Calculated properties

| Crystal | Symmetry | Functional | Reflectance at 450 nm [%] | Reflectance at 550 nm [%] | Reflectance at 633 nm [%] | Reflectance at 650 nm [%] |
|---|---|---|---|---|---|---|
| BaPdZn2Ga | Imm2 | r²SCAN | 53 | 59 | 66 | 66 |
| tetragonal Al2 Mn1 Ni1 Rh2 Ti2 | P-4m2 | r²SCAN | 54 | 53 | 52 | 51 |
| orthorhombic Cr1 Rh1 | Pmma | r²SCAN | 62 | 60 | 64 | 65 |
| YCu3P2 | C2/m | r²SCAN | 43 | 45 | 48 | 48 |
| tetragonal Ag4 Mg1 | I4/m | r²SCAN | 59 | 92 | 95 | 95 |
| rhombohedral Ge4 P3 | R-3m | r²SCAN+rVV10 | 76 | 74 | 74 | 73 |
| tetragonal Mg4 Sc1 Y3 | P4/mmm | r²SCAN | 55 | 54 | 55 | 54 |
| rhombohedral Se1 Si3 Te3 Y8 | R-3m | r²SCAN+rVV10 | 33 | 35 | 41 | 41 |
| La12Ru6In | Im-3 | r²SCAN | 55 | 57 | 61 | 61 |
| Y6GeS5 | C2/m | r²SCAN | 23 | 20 | 18 | 29 |
| TiV2Co9 | P4/mmm | r²SCAN | 63 | 66 | 66 | 65 |
| tetragonal Cu1 Ni2 Sb1 | I4/mmm | r²SCAN | 49 | 42 | 26 | 27 |
| hexagonal Ge4 Hf5 | P63/mcm | r²SCAN | 46 | 51 | 52 | 51 |
| tetragonal LaAlGe (lanthanum aluminum germanide) | I41md | r²SCAN | 42 | 43 | 49 | 50 |
| Zn5Ga | P4/mmm | r²SCAN | 83 | 85 | 87 | 88 |
| orthorhombic Cu1 Ga4 Ir1 Sr2 | Amm2 | r²SCAN | 41 | 52 | 62 | 63 |
| cubic La4 Pb3 | I-43d | r²SCAN | 44 | 45 | 46 | 46 |
| monoclinic As1 P1 | C2/m | r²SCAN+rVV10 | 36 | 34 | 35 | 35 |
| hexagonal Bi3 Sn3 Sr2 | P-62m | r²SCAN+rVV10 | 60 | 59 | 54 | 53 |
| ScMgNb | P4/nmm | r²SCAN | 55 | 59 | 64 | 64 |
| orthorhombic Ge4 Hf2 Ni4 Zr1 | Immm | r²SCAN | 46 | 49 | 50 | 49 |
| orthorhombic As2 Cd1 Eu2 | Cmc21 | r²SCAN+rVV10 | 38 | 32 | 32 | 31 |
| orthorhombic Ti3 Zr1 | Cmcm | r²SCAN | 58 | 62 | 61 | 61 |
| trigonal Al7 Ga1 Zn4 | P-3m1 | r²SCAN | 88 | 86 | 85 | 85 |
| orthorhombic La1 Sn4 | Imma | r²SCAN | 67 | 70 | 72 | 73 |
| tetragonal Ga4 Rh3 Ru1 | P4/mmm | r²SCAN | 47 | 47 | 46 | 46 |
| orthorhombic Bi3 Pt2 Sr3 | Cmcm | r²SCAN+rVV10 | 43 | 40 | 43 | 45 |
| tetragonal In1 Pd6 Y1 | P4/mmm | r²SCAN | 57 | 58 | 54 | 53 |
| tetragonal Au1 O2 Zr2 | I4/mmm | r²SCAN | 18 | 42 | 50 | 52 |
| tetragonal Ca1 Cu6 Sn2 | P4/mmm | r²SCAN | 54 | 60 | 62 | 63 |
| Ni3AuGa2 | P4/mmm | r²SCAN | 44 | 54 | 60 | 61 |
| orthorhombic Ga2 Pd2 Sc1 | Pmmn | r²SCAN | 42 | 51 | 56 | 57 |